Calculated properties

| formula | space group | system | theory | remark | result |
|---|---|---|---|---|---|
| porous organosilicate glass (SiCOH) with two methyl groups to three Si (modelled as Si27C18O45H54) | - | one Xe atom, at one cell's lowest site, centred 2.48 Å from the nearest atom of the undisturbed glass, closest contact Xe to H 3.18 Å | rev-vdW-DF2 on r2SCAN+rVV10 geometries | not checked against measurements; the glass is a bond-switching model | insertion energy (from the gas phase, negative when bound) -0.26 eV |
| molybdenum | Im-3m, no. 229 | Li substitutional (Li(Mo)) | optB86b-vdW on r2SCAN geometries | not checked against measurements | solution energy of Li relative to bulk Li 1.11 eV |
| P-doped amorphous SiO2 (PSG) with eight Si atoms for every P atom (simulation cell Si32P4O74) | - | one H2 molecule, most stable location in one simulation box, center-to-nearest-atom distance in undisturbed glass: 2.94 Å, shortest contact: H···O 2.75 Å | PBE0-D3(BJ) on r2SCAN+rVV10 geometries | not checked against measurements; the glass is a bond-switching model | insertion energy (from the gas phase, negative when bound) -0.15 eV |
| IrAl | Pm-3m | interstitial F, most stable site, F next to 2 Al and 2 Ir, F taken from F2 gas | r2SCAN+rVV10 on rescaled r2SCAN geometries | not checked against measurements; the real crystal is probably full of vacancies, unlike this ideal one | solution energy E_sol excluding zero-point energy 1.92 eV; E_sol incl. r2SCAN ZPE 1.97 eV |
| Tl atom inserted into amorphous Si3N4 | - | +3 charge state, Fermi level at the middle of the gap, averaged over supercells using the most stable site in each | r2SCAN | not checked against measurements; a learned potential made the glass; charge or spin leaves the guest in some cells; the guest binds to a flaw of the glass in some cells | solution energy relative to bulk Tl 5.54 eV; solution energy relative to a free Tl atom 3.46 eV |
| cobalt disilicide | Fm-3m, no. 225 | Ta replacing Si (Ta(Si)), chemical potentials bounded by the elemental phases or spontaneous vacancy formation, competing compounds not considered | PBEsol on r2SCAN geometries | not checked against measurements | dissolution energy of Ta from bulk Ta (Co-rich) -0.11 eV; dissolution energy of Ta from bulk Ta (Si-rich) 0.76 eV |
| Cu atom inserted into amorphous GeSe | - | +1 charge state, Fermi level at the middle of the gap, averaged over supercells using the most stable site in each | r2SCAN+rVV10 on r2SCAN geometries | not checked against measurements; a learned potential made the glass | solution energy relative to bulk Cu 0.02 eV; solution energy relative to a free Cu atom -4.12 eV |
| Ru atom inserted into amorphous Zn2SiO4 | - | -1 charge state, Fermi level at the middle of the gap, averaged over supercells using the most stable site in each | r2SCAN+rVV10 on r2SCAN geometries | not checked against measurements; a learned potential made the glass; charge or spin leaves the guest in some cells | solution energy relative to bulk Ru 4.62 eV; solution energy relative to a free Ru atom -2.05 eV |
| titanium diboride | P6/mmm, no. 191 | O bound to the B vacancy, O adjacent to 1 B, including the cost of creating the vacancy, H2O as O source with H2 as by-product, elemental reservoir for the removed B | r2SCAN+rVV10 on rescaled r2SCAN geometries | not checked against measurements | solution energy E_sol excluding zero-point energy 4.87 eV; E_sol incl. r2SCAN ZPE 4.66 eV |
| Ta5N6 | P63/mcm, no. 193 | Al interstitial defect (Al(i)) | optB86b-vdW on r2SCAN geometries | not checked against measurements | solution energy of Al relative to bulk Al 0.56 eV |
| ruthenium monoaluminide | Pm-3m, no. 221 | Mn replacing Ru (Mn(Ru)), chemical potentials bounded by the elemental phases or spontaneous vacancy formation, competing compounds not considered | RPBE on r2SCAN geometries | not checked against measurements | dissolution energy of Mn from bulk Mn (Ru-rich) 0.24 eV; dissolution energy of Mn from bulk Mn (Al-rich) -1.03 eV |
| TiAlN2 | I41/amd | Zn on Ti's site, an ordered alloy | optB86b-vdW on r2SCAN geometries | not checked against measurements | E_sol(Zn), μ_Zn = E_bulk(Zn), μ_Ti = E_bulk(Ti) 3.54 eV |